Simulation summary

Q: What does DFT-HSE06 give for intralayer interstitial Cr in free-standing monolayer MoS2 (2H phase)?
A: The most stable charge with Fermi level in mid gap is 0.00 e, the highest stable charge is 1 e and the lowest stable charge is -1 e.